- V_O in amorphous In-Zn-O (In:Zn = 1:1 at. ratio), 162-atom cell, configuration 6, Fermi energy at the conduction band edge, ½O₂ reference: r²SCAN (remark: a learned potential made the glass; not checked against measurements) formation energy at the most stable site in charge state +2 1.66 eV
- rhombohedral InGaZnO₄ (R3m) with Lu substituting for 25% of the Ga (3.1×10²¹ dopants per cm³), gallium and zinc occupying different crystal layers, neutral dopant superlattice, r2SCAN cell parameters of the undoped host, SOC excluded: r²SCAN (remark: not checked against measurements) number of free carriers per dopant atom in the host bands 0.00
- amorphous 2:2:1 indium-gallium-zinc oxide, Ga atom (bonded to 4 O; to 5 O without the defect; 3.85 Å from the defect) at interstitial H (charge +1; as a hydroxyl; nearest metals Ga at 2.3 Å, Ga at 2.4 Å, Ga at 2.6 Å, Zn at 2.7 Å and In at 2.7 Å): r²SCAN (remark: not checked against measurements; a learned potential made the glass; without the cell's charged background, about 0.2 eV higher per unit of positive charge; with the core hole its sign may differ) initial-state Ga 1s core-level binding energy shift relative to the Ga average in the defect-free film 0.30 eV, initial-state ΔBE(Ga 1s) vs. the same atom without the defect 0.11 eV
- the aqueous reaction H2O2 + GeH(OH)(SiH3)2 → H2O + Ge(OH)2(SiH3)2, undissociated molecules at 1 mol/L in pure water, no explicit solvent: ωB97M-V/SMD//B3LYP-D4 (remark: checked against only a few measurements) ΔG_rxn at 25 °C -372.8 kJ mol⁻¹, reaction electronic energy -389.4 kJ mol⁻¹